DFT results

CuNi₃ [Cmmm, No. 65] by r²SCAN => daylight through a 10 nm film 23 %, width of hyperbolic range 0.00 eV, mean interband ε2 from 800 to 2500 nm 34
MnCoYBaO₅ [P4mm, No. 99] by r2SCAN+U => magnetisation 0.15 T, spin polarisation at Fermi level 40 %
Ta4AuGaC2 [P-6m2] by r²SCAN => nearest neighbours (Ta–C) 2.16 Å, nearest neighbours (Ta–Ga) 2.81 Å, nearest neighbours (Ta–Au) 2.88 Å
Sn₂Ca₃Si₄O₁₄ [C2/c, No. 15] by r²SCAN => nearest neighbours (Si–O) 1.58 Å, nearest neighbours (Sn–O) 2.01 Å, nearest neighbours (Ca–O) 2.23 Å
Ni₂₀Ta₃B₆ [Fm-3m, No. 225] by r²SCAN => interband ε2 (0.5 eV) 63, interband ε2 (0.75 eV) 51, interband ε2 (1 eV) 37, interband ε2 (1.25 eV) 32, interband ε2 (1.5 eV) 39, interband ε2 (2 eV) 30
Al₂ZnPd₅ [I4/mmm, No. 139] by r²SCAN => field gradient Vzz (Al) -0.62 ×10²¹ V/m², field gradient's asymmetry (Al) 0.00, quadrupole coupling size (Al) 2.18 MHz, highest NQR line (Al) 0.655 MHz
SnLiK₂Cl₅ [Cmc2₁, No. 36] by r2SCAN+rVV10 => field gradient Vzz (Li) 0.145 ×10²¹ V/m², field gradient's asymmetry (Li) 0.07, quadrupole coupling size (Li) 0.141 MHz, highest NQR line (Li) 0.070 MHz, field gradient Vzz (Sn) -14.9 ×10²¹ V/m², field gradient's asymmetry (Sn) 0.49
BiCe₃O₄ [P4/mmm, No. 123] by HSE => calculated band gap 0.00 eV